Calculated properties

With hybrid DFT (HSE06), we obtain for trigonal LaScCu2O4 in P-3m1, trigonal a formation energy per atom of -2.39 eV per atom. With hybrid DFT (HSE06), we obtain for cubic YC12 in Fm-3m, cubic (remark: doubtful: it includes the strain energy of another functional's geometry) a formation energy per atom of 2.14 eV per atom. With RPA@r²SCAN, we obtain for tetragonal La4InTe2S in I4/mmm, tetragonal (remark: doubtful: it includes the strain energy of another functional's geometry) a formation energy per atom of -1.51 eV per atom. Calculations on monoclinic La4Co4AlGa in C2, monoclinic with DFT (r2SCAN) yield a formation energy per atom of -0.16 eV per atom. With DFT (r2SCAN), we obtain for cubic BeIn5O8 in F-43m, cubic a formation energy per atom of -1.76 eV per atom. Calculations on trigonal Sc2AuAl3 in P3m1, trigonal with DFT (r2SCAN) yield a formation energy per atom of -0.65 eV per atom. With SevenNet-0 (machine-learned potential), we obtain for rhombohedral CoCu2Ti4 in R-3m, rhombohedral a formation energy per atom of -0.07 eV per atom. With hybrid DFT (HSE06), we obtain for orthorhombic Zr5In3 in Cmmm, orthorhombic a formation energy per atom of -0.29 eV per atom. Calculations on tetragonal Mg2La2Sb2P in I4/mmm, tetragonal with MACE-MPA-0 (machine-learned potential) yield a formation energy per atom of -0.88 eV per atom. With DFT (PBEsol), we obtain for trigonal GaGeP in P3m1, trigonal a formation energy per atom of -0.24 eV per atom. Calculations on 2H-MoSSe in P63mc, hexagonal with rev-vdW-DF2 yield a formation energy per atom of -0.86 eV per atom. With DFT (r2SCAN), we obtain for Cs2ScAgF6 in Fm-3m a formation energy per atom of -3.22 eV per atom. With PET-OMat-S (machine-learned potential), we obtain for tetragonal Ti2IrPtCu2Al2 in P-4m2, tetragonal a formation energy per atom of -0.70 eV per atom. Calculations on rhombohedral Ba2TlSbO6 in R-3, rhombohedral with DFT (LDA) yield a formation energy per atom of -2.33 eV per atom. Calculations on tetragonal Zr4TiZn5 in P4/mmm, tetragonal with DFT (LDA) (remark: doubtful: it includes the strain energy of another functional's geometry) yield a formation energy per atom of -0.27 eV per atom. With DFT (r2SCAN), we obtain for Sc3InAlN5 in R3m a formation energy per atom of -1.54 eV per atom. With DFT (r2SCAN), we obtain for Sc2RuRhCo4C2 in I4/mmm a formation energy per atom of -0.30 eV per atom. Calculations on tetragonal Pt5Ni in P4/mmm, tetragonal (spins ferromagnetic) with DFT (PBEsol) yield a formation energy per atom of -0.03 eV per atom. Calculations on triclinic Al3GaP4S12Se4 in P1, triclinic with DFT (PBEsol) yield a formation energy per atom of -0.49 eV per atom. With DFT (PBEsol), we obtain for TiMo2Si3C6 in P3m1 a formation energy per atom of 0.14 eV per atom. Calculations on rhombohedral RbK4CuSb2 in R-3m, rhombohedral with DFT (r2SCAN) yield a formation energy per atom of -0.49 eV per atom. With PET-OMat-S (machine-learned potential), we obtain for trigonal Mn3Co5Pt2 in P3m1, trigonal a formation energy per atom of 0.06 eV per atom. Calculations on tetragonal Cd4ZnSe5 in I-4, tetragonal with DFT (r2SCAN) yield a formation energy per atom of -0.77 eV per atom. Calculations on orthorhombic MgWMn2B4 in Pmmm, orthorhombic with DFT (PBEsol) yield a formation energy per atom of -0.33 eV per atom. Calculations on tetragonal Mg4MnPd5 in P4/mmm, tetragonal with MS-B86bl (remark: not the ground state; doubtful: it includes the strain energy of another functional's geometry) yield a formation energy per atom of -0.67 eV per atom. With DFT (PBEsol), we obtain for D03 Fe3Ga in Fm-3m, cubic a formation energy per atom of -0.13 eV per atom. Calculations on Y3Si2C2 in I4/mmm with DFT (LDA) yield a formation energy per atom of -0.55 eV per atom. With MACE-MPA-0 (machine-learned potential), we obtain for B2 MnRh a formation energy per atom of -0.23 eV per atom. With DFT (r2SCAN), we obtain for orthorhombic Re5Si in Cmmm, orthorhombic a formation energy per atom of 0.14 eV per atom. Calculations on trigonal CsK5Sb2 in P3m1, trigonal with DFT (r2SCAN) yield a formation energy per atom of -0.54 eV per atom. Calculations on L12 Cu3Ag with SevenNet-0 (machine-learned potential) yield a formation energy per atom of 0.09 eV per atom. Calculations on tetragonal Y2PdZn in P4/mmm, tetragonal with r²SCAN+rVV10 yield a formation energy per atom of -0.65 eV per atom.